At the DFT (r2SCAN) level, ZnAg2CdBa (space group F222) (remark: without LO-TO splitting) shows a highest Γ-point phonon frequency of 139 cm⁻¹. According to rev-vdW-DF2, In2GaNaCl6 (space group R-3) has a theoretical E_g of 2.2 eV. At the MACE-MPA-0 (machine-learned potential) level, PbHf2SiO8 (space group Cmm2) shows a compression modulus of 187 GPa. At the PET-MAD-S 1.6 (machine-learned potential) level, MoLuO4F (space group P-1) shows a min. optical phonon freq. at Γ (imag. as negative) of 59.48 cm⁻¹. According to DFT (PBEsol), Ga2FeSi (space group P63/mmc) has a min. optical phonon freq. at Γ (imag. as negative) of 92.07 cm⁻¹. According to DFT (PBEsol), NiMgP (space group I4/mmm) has an electrical resistivity at 300 K of 11 uOhm cm. According to DFT (PBEsol), ZnNi2Sc3 (space group P4/mmm) has a compression modulus of 104 GPa. According to DFT (r2SCAN), Cu2Ba (space group P6/mmm) (in the unit cell of BaAu2) (remark: without LO-TO splitting) has a highest Γ-point phonon frequency of 110 cm⁻¹. According to hybrid DFT (HSE06), Bi2PbIn2 (space group C2/m) has a V/N of 30 Å^3/atom. According to GAM, PbSnRh4Fe2 (space group Cmmm) has a magnetic moment per atom of 1.0 μB per atom. According to PET-OMAD-S (machine-learned potential), Al2LaCaSi2 (space group P-3m1) has a min. optical phonon freq. at Γ (imag. as negative) of 90.96 cm⁻¹. At the PET-OMAD-S (machine-learned potential) level, CaSr2SbBr2Cl (space group P4/mmm) shows an E_form of -1.9 eV/atom. At the HISS level, Mn2PdNiLa2Ge4 (space group C222) (remark: doubtful) shows a V/N of 19 Å^3/atom. According to MS2, TaRuCo (space group P63/mmc) (+1.5% uniaxial strain along [0001]) has an average DOS within approximately ±0.2 eV of the Fermi level of 0.585 states/eV per atom. At the PET-OMat-S (machine-learned potential) level, AgCuLa2 (space group R3m) shows an E_form of -0.1 eV/atom. At the hybrid DFT (HSE06) level, Pb4S2SeTe (space group C2/m) (remark: doubtful) shows an average electron effective mass of 0.16 m0.